Calculated properties

Cu₅Mg (space group R32) by r²SCAN -> NN Cu–Cu separation 2.52 angstrom, first-neighbor distance r(Mg–Cu) 2.60 angstrom
Cs3CoCl5 (space group I4/mcm) by r2SCAN+U+rVV10 -> single-crystal elastic constant C11 24.7 GPa, single-crystal elastic constant C12 9.9 GPa, single-crystal elastic constant C13 13.5 GPa, single-crystal elastic constant C33 26.3 GPa, single-crystal elastic constant C44 13.4 GPa, single-crystal elastic constant C66 10.4 GPa
InIrO₆Ti (space group P4₂nm) by r²SCAN -> effective mass of electrons 2.50 m_0
Br₈Li₃MnNa₃ (space group R3̄m) by r2SCAN+U+rVV10 -> energy above the convex hull 7 meV per atom, calculated density 3.61 g/cm^3
Hf₆TiZr (space group Amm2) by r²SCAN -> hafnium 5d density of states at the Fermi energy per eV per hafnium atom 0.54, zirconium 4d density of states at the Fermi energy per eV per zirconium atom 0.61, titanium 3d density of states at the Fermi energy per eV per titanium atom 0.93
CaCrC (space group P4/nmm) by r2SCAN+rVV10 -> imaginary part of the dielectric constant due to interband transitions at 3 eV 7.4, imaginary part of the dielectric constant due to interband transitions at 5 eV 6.9
BiCuMgS₃ (space group P2₁/m) by r²SCAN -> effective electron mass at 5° to the c direction 0.37 m_0, electron effective mass along b 0.41 m_0, CB effective mass m_e* at 5° from the a* direction 0.88 m_0
Ga₂GeIn₂ (space group P4/mbm) by r²SCAN -> 5s-projected electron count per In site in the occupied bands 1.3, indium 5s band centre (filled states only, Fermi level at zero) -4.10 eV, 5p-projected electron count per In site in the occupied bands 1.5, indium 5p band centre (filled states only, Fermi level at zero) -3.93 eV, 4s-projected electron count per Ga site in the occupied bands 1.2, gallium 4s band centre (filled states only, Fermi level at zero) -5.69 eV